Calculated properties

According to LAK, Cd8Se3Te5 (Pm) (Pm order with 54% unlike pairs) (remark: doubtful: it includes the strain energy of another functional's geometry) has an energy relative to the Pm order with 46% unlike pairs of -2.714 meV/atom. According to LDA, monoclinic ordered InP0.375As0.625 (Pm, monoclinic) (Pm site ordering, fraction of unlike pairs = 54%) (remark: doubtful: it includes the strain energy of another functional's geometry) has an energy relative to the Pm order with 46% unlike pairs of -0.609 meV/atom.